Crystal  Space group  System  Theory  Remark  Result
trigonal GaAl2AsSb2  P3m1  tin substitutional on aluminum (Sn_Al) (site 1 of 4), 1 of 16 replaced  DFT (PBEsol)  doubtful: the moment doesn't fit the electron count, so bands are partly filled on this k-mesh  theoretical gap between filled and empty levels 0.000 eV
wurtzite InSb  -  tellurium substitutional on indium (Te_In), 12.5% Te substitution  DFT (LDA)  -  theoretical gap between filled and empty levels 0.000 eV
cubic Fe3Sn7  Im-3m  -  hybrid DFT (HSE06)  -  theoretical gap between filled and empty levels 0.115 eV
monoclinic ordered Ge0.125Si0.875  C2/m  neutral silicon-site vacancy (V_Si) (site 4 of 7), 48-atom simulation cell  GFN1-xTB (tight binding)  -  theoretical gap between filled and empty levels 0.000 eV
orthorhombic Sc3Cu  Pnma  lithium substitutional on copper (Li_Cu), 1 of 8 replaced  hybrid DFT (HSE06)  -  theoretical gap between filled and empty levels 0.000 eV
monoclinic In3Al3N5P  Cm  silicon substitutional on aluminum (Si_Al) (site 2 of 3), 1 of 9 replaced  rVV10  -  theoretical gap between filled and empty levels 0.000 eV
Hg4Zn2Se3Te3  Pm  As substituting for Te (next to 4 Hg), 1 in 6  r2SCAN0  -  theoretical gap between filled and empty levels 0.000 eV
monoclinic Ga5AlAs2Sb4  Cm  neutral gallium antisite on the arsenic site (Ga_As) (next to 4 Ga), 36-atom simulation cell  DFT (LDA)  -  theoretical gap between filled and empty levels 0.000 eV
monoclinic Ga7P3As2Sb2  Cm  neutral phosphorus-site vacancy (V_P) (site 3 of 3), 42-atom simulation cell  DFT (PBEsol)  -  theoretical gap between filled and empty levels 0.000 eV
monoclinic ordered SnSi1.5Ge1.5C  C2  aluminum substitutional on tin (Al_Sn), 1 of 6 replaced  DFT (LDA)  -  theoretical gap between filled and empty levels 0.000 eV
tetragonal ordered GaAs0.625Sb0.375  P-4  -  WC  -  theoretical gap between filled and empty levels 0.162 eV
cubic TiRuFeGe  F-43m  neutral titanium-site vacancy (V_Ti), 32-atom simulation cell  r2SCAN+rVV10  doubtful  theoretical gap between filled and empty levels 0.000 eV
monoclinic NaNiSO4F  C2/c  neutral fluorine-site vacancy (V_F), 32-atom simulation cell  HSEsol  not the ground state  theoretical gap between filled and empty levels 2.192 eV; net spin moment of the cell 7 μB; largest spin moment on one atom 1.767 μB
monoclinic Cd7S3SeTe3  Cm  antimony substitutional on tellurium (Sb_Te) (site 1 of 3), 1 of 9 replaced  hybrid DFT (HSE06)  -  theoretical gap between filled and empty levels 0.000 eV
trigonal Cd3Zn3SSe5  P3m1  neutral selenium-site vacancy (V_Se) (site 3 of 5), 36-atom simulation cell  DFT (PBEsol)  -  theoretical gap between filled and empty levels 0.798 eV
stannite-type Cu2ZnSnS4  -  -  r2SCAN-L  -  theoretical gap between filled and empty levels 0.264 eV